Q: What does r2SCAN+rVV10 give for an isolated slab with 6 metal-atom layers built from bulk P21/c Hf$_{0.5}$Zr$_{0.5}$O$_2$ in the (100) orientation (Hf and Zr in alternate planes, in-plane lattice relaxed, with areas as cut, bare) (remark: not checked against measurements)?
A: The E$_{surf}$ (mean of both faces) is 2.1 J/m², the E − E(bulk monoclinic P21/c) is 588.2 meV per cation and the absolute difference in E$_{vac}$ between the top and bottom surfaces is 0.00 eV.

Q: What does one-shot HSE06 on r2SCAN+rVV10 orbitals and geometries give for a slab model of the orthorhombic Pca21 HfO$_2$ (110) surface (free-standing, 8 cation layers) (polar axis c, 1×2 cell, bare) (remark: not checked against measurements)?
A: The E$_{surf}$ (mean of both faces) is 1.7 J/m², the E − E(bulk monoclinic P21/c) is 547.6 meV per cation and the energy of the parent bulk crystal relative to the bulk monoclinic (P21/c) phase is 71.9 meV per cation.

Task: estimate the LDA on r2SCAN+rVV10 geometries result for an isolated slab with 8 metal-atom layers built from bulk P21/c ZrO$_2$ in the (001) orientation (bare) (remark: not checked against measurements).
Answer: E$_{surf}$ (mean of both faces) 1.8 J/m², E − E(bulk monoclinic P21/c) 386.7 meV per cation and absolute difference in E$_{vac}$ between the top and bottom surfaces 0.00 eV